r²SCAN run on amorphous In-Zn oxide (In:Zn = 2:1), In atom (bonded to 6 O; 3.73 Å from the defect) at an O vacancy holding one H (charge -1; as H on metal; the missing O was bonded to 3 In and 1 Zn; nearest metals In at 1.9 Å, In at 2.1 Å, In at 2.6 Å, Zn at 2.7 Å and In at 2.9 Å) (remark: not checked against measurements; a learned potential made the glass; it may ionize in a larger cell; metals trap two of the electrons, and in HSE06 such forms are almost never as stable as charge +1; without the cell's charged background, about 0.2 eV higher per unit of positive charge; with the core hole its sign may differ) finished: In 1s binding energy shift in the initial-state approximation, relative to the In mean in the pristine film = -0.19 eV, In 1s binding energy shift in the initial-state approximation, relative to the same atom without the defect = 0.06 eV
r²SCAN run on amorphous 4:1:1 indium-gallium-zinc oxide, In atom (bonded to 5 O; 3.90 Å from the defect) at an O vacancy with one H 3.6 Å away (charge -1; as H on metal; the missing O was bonded to 2 In, 1 Ga and 1 Zn; the metals nearest to the vacant site are Zn at 1.8 Å, In at 1.8 Å, Zn at 2.5 Å, In at 2.7 Å and In at 3.5 Å) (remark: not checked against measurements; a learned potential made the glass; it may ionize in a larger cell; metals trap two of the electrons, and in HSE06 such forms are almost never as stable as charge +1; without the cell's charged background, about 0.2 eV higher per unit of positive charge; with the core hole its sign may differ) finished: In 1s binding energy shift in the initial-state approximation, relative to the In mean in the pristine film = -0.11 eV, In 1s binding energy shift in the initial-state approximation, relative to the same atom without the defect = -0.33 eV
r²SCAN run on amorphous InGaO_x (In/Ga = 1/1), In atom (bonded to 5 O; 3.36 Å from the defect) at an O vacancy with one H 4.3 Å away (charge -1; as H on metal; the missing O was bonded to 1 In and 2 Ga; the metals nearest to the vacant site are Ga at 1.6 Å, Ga at 1.7 Å, In at 1.8 Å, Ga at 2.7 Å and Ga at 4.2 Å) (remark: not checked against measurements; a learned potential made the glass; metals trap two of the electrons, and in HSE06 such forms are almost never as stable as charge +1; without the cell's charged background, about 0.2 eV higher per unit of positive charge; with the core hole its sign may differ) finished: In 1s binding energy shift in the initial-state approximation, relative to the In mean in the pristine film = 0.39 eV, In 1s binding energy shift in the initial-state approximation, relative to the same atom without the defect = -0.12 eV
r²SCAN run on amorphous In-Ga-Zn oxide (In:Ga:Zn = 3:2:1), In atom (bonded to 6 O; 2.79 Å from the defect) at interstitial H (charge +1; as a hydroxyl; nearest metals In at 2.3 Å, In at 2.5 Å, In at 2.6 Å, Zn at 2.7 Å and In at 2.8 Å) (remark: not checked against measurements; a learned potential made the glass; without the cell's charged background, about 0.2 eV higher per unit of positive charge; with the core hole its sign may differ) finished: In 1s binding energy shift in the initial-state approximation, relative to the In mean in the pristine film = -0.04 eV, In 1s binding energy shift in the initial-state approximation, relative to the same atom without the defect = 0.21 eV